Simulation summary

crystal, case, theory, remark, distance from Y to N (the 2 nearest N) [Å], stretching force constant between Y and N (the 2 nearest N) [eV/Å²], distance from Y to N (the 3rd nearest N) [Å], stretching force constant between Y and N (the 3rd nearest N) [eV/Å²], distance from Y to N (the 4th nearest N) [Å], stretching force constant between Y and N (the 4th nearest N) [eV/Å²]
β-Si3N4, "Y_Si defect, net charge -1 e", PBEsol, its small supercell probably lowers the symmetry, 2.10, 14.7, 2.10, 13.8, 2.12, 12.9